formula  symmetry  system  functional  remark  result  experiment
S1 Se3 Sn5 Te1  I4mm  -2% [001] uniaxial strain  HSE06  doubtful: the gap is so narrow that the bands may be crossed or inverted  theoretical minimum direct band gap 0.176 eV  -
K4AuCuAsP  Cm  at 2 GPa  HSE06  -  theoretical minimum direct band gap 1.804 eV; hole effective mass m_h* harmonically averaged over directions 1.759 mₑ  -
C28H12F4N4O2S2  P-1  under an applied pressure of 4 GPa  GW (G0W0@r2SCAN)  -  theoretical minimum direct band gap 1.219 eV  -
CS2  Cmce  at 2 GPa  GW (G0W0@r2SCAN)  -  theoretical minimum direct band gap 4.924 eV  -
Al1 Se2  P-1  -  HSE06+D3  -  theoretical minimum direct band gap 1.901 eV; Voigt–Reuss–Hill shear modulus 10.00 GPa; modulus of elasticity (Hill average) 24.73 GPa; Poisson's ratio (Hill) 0.236  -
Al1 In1 Mg1 Te4  I-4  -  HSE06  -  theoretical minimum direct band gap 2.412 eV; hole effective mass m_h* harmonically averaged over directions 0.340 mₑ  -
cadmium(II) selenide  P6_3/mmc  -  HSE06  doubtful  theoretical minimum direct band gap 1.037 eV  CdSe (P63mc): band gap 1.7 eV (bulk)
Mg5 Se1 Te4  I-4  -  WC  -  theoretical minimum direct band gap 2.281 eV  -
LiAgCrO4  I-4  -  DD-RSH-CAM  -  theoretical minimum direct band gap 4.159 eV  -
As2 Se1 Te2  R-3m  -  rVV10  -  theoretical minimum direct band gap 0.246 eV  -
Cd1 Cl2 Mg1  P6_3/mmc  -  HSE06  -  theoretical minimum direct band gap 1.052 eV  -
K2HfClBr5  I4mm  -  HSE06  -  theoretical minimum direct band gap 4.369 eV  -